Computed values

| crystal | space group | system | method | remark | result |
|---|---|---|---|---|---|
| NbRhNi2(001) surface | Pmmn, #59 | 9.2 Å film | HSE06 | - | density of states within about 0.2 eV of the Fermi level 0.490 states/eV per atom |
| LiNbO3-type ZnTiO3 | - | sodium-on-zinc substitution, 1 in 8 | r²SCAN | - | lattice constant a 5.102 Å; lattice constant c 13.75 Å; mean distance from the doped site to its 6 nearest neighbours 2.273 Å; change in volume per atom 0.787 % |
| ramsdellite TiO2 | Pnma, #62 | selenium-on-oxygen substitution (site 1 of 2), 1 in 16 | HSE06 | doubtful: it includes the strain energy of another functional's geometry | substitution energy 4.80 eV |
| ScPt4Au | F-43m | - | r2SCAN+rVV10 | - | calculated band gap 0.00 eV |
| BeCN2 | I-42d, #122 | boron-on-beryllium substitution, 1 in 12 | r2SCAN+rVV10 | - | net spin moment of the cell 1 μB; largest spin moment on one atom 0.076 μB |
| MgTe | - | (010) film, about 14 Å thick | LDA | - | ionization energy 5.95 eV |
| NbVO5(010) surface | P21/m, #11 | 3.7 Å film | PBEsol+U | - | ionization energy 6.82 eV |
| LiC2HO2(010) surface | P-1, #2 | 14.1 Å film | GGA-PBEsol | - | surface energy 0.29 J/m2 |
| Ca4PbTe5(100) surface | I4/mmm, #139 | 9.0 Å film | HSE12 | - | ionization energy 5.13 eV |
| Al3PAs2 | C2, #5 | - | HSE06 | - | lattice constant a 12.55 Å; lattice constant b 5.609 Å; lattice constant c 7.941 Å; density 3.279 g/cm³; mean distance to the nearest neighbour 2.407 Å; β of the conventional cell 108.4 ° |
| KLi2AcBi2(11-20) surface | P-3m1, #164 | 9.8 Å film | HSEsol | - | calculated band gap 1.08 eV |
| Hf2Zr5NbN8 | P2/m, #10 | neutral zirconium on the hafnium site, 32-atom cell, from the pure elements | GGA-PBEsol | - | formation energy -0.10 eV |